First-principles data

formula, space group, method, bulk modulus [GPa]
strontium niobium oxide SrNbO3, "P2_1/c, #14", r2SCAN meta-GGA, 102
GaTiTe3Cl, "P-3m1, #164", r2SCAN+D4, 22
Ni2GeSi, Pmmn, r2SCAN meta-GGA, 164
chromium tin fluoride Cr2SnF8, "P2/c, #13", r2SCAN meta-GGA, 36